Computed values

Calculations on Y3Si2 [R-3m] with rVV10 yield a ΔEf of -0.32 eV/atom.

Calculations on InGa2BAsP3 [Cm, no. 8] with r2SCAN yield a ΔEf of -0.22 eV/atom.